Computed values

## Si(001) surface with a 2×1 surface unit cell and Br termination, neutral Bi atom on Si's site, surface supercell of 2.36 nm²
r2SCAN+rVV10 results
mean length of the Bi atom's bonds to the host (in the sixth atomic layer): 2.63 Å
mean length of the Bi atom's bonds to the host (in the ninth atomic layer): 2.62 Å
mean length of the Bi atom's bonds to the host (in the top atomic layer, without that site's Br): 2.72 Å